Calculated properties

With HSE12, we obtain for Be substituting for Ge (10-fold site) in Nb5Ge3 (Fmmm) (1 in 12) an average DOS within approximately ±0.4 eV of the Fermi level of 0.256 states/eV per atom.

Calculations on Co2NiPt2 (Amm2, orthorhombic) with DFT-HSE06 yield a theoretical band gap of 0.00 eV.